* ThNiIn [P-62m]: r2SCAN Im ε_inter at ħω = 3 eV 15, Im ε_inter at ħω = 5 eV 8.1
* orthorhombic Sr3Zn4Ge4 [Immm]: r2SCAN Im ε_inter at ħω = 3 eV 21, Im ε_inter at ħω = 5 eV 5.5
* hexagonal Nb4C3P [P63/mmc]: r2SCAN Im ε_inter at ħω = 3 eV 14, Im ε_inter at ħω = 5 eV 11
* YMg4Ir [Pmma]: r2SCAN Im ε_inter at ħω = 0.5 eV 61, Im ε_inter at ħω = 0.75 eV 59, Im ε_inter at ħω = 1 eV 44, Im ε_inter at ħω = 1.25 eV 33, Im ε_inter at ħω = 1.5 eV 24, Im ε_inter at ħω = 2 eV 13
* orthorhombic Sr2Ni4Ga3 [Cmce]: r2SCAN Im ε_inter at ħω = 0.5 eV 86, Im ε_inter at ħω = 0.75 eV 56, Im ε_inter at ħω = 1 eV 34, Im ε_inter at ħω = 1.25 eV 26, Im ε_inter at ħω = 1.5 eV 23, Im ε_inter at ħω = 2 eV 16
* tetragonal BaRhGe [P4/nmm]: r2SCAN+rVV10 Im ε_inter at ħω = 0.5 eV 15, Im ε_inter at ħω = 0.75 eV 22, Im ε_inter at ħω = 1 eV 24, Im ε_inter at ħω = 1.25 eV 23, Im ε_inter at ħω = 1.5 eV 18, Im ε_inter at ħω = 2 eV 9.1
* orthorhombic Sr2MgRh2 [Immm]: r2SCAN Im ε_inter at ħω = 3 eV 11, Im ε_inter at ħω = 5 eV 3.5
* MgRuAs [Pnma]: r2SCAN Im ε_inter at ħω = 0.5 eV 19, Im ε_inter at ħω = 0.75 eV 15, Im ε_inter at ħω = 1 eV 16, Im ε_inter at ħω = 1.25 eV 24, Im ε_inter at ħω = 1.5 eV 20, Im ε_inter at ħω = 2 eV 16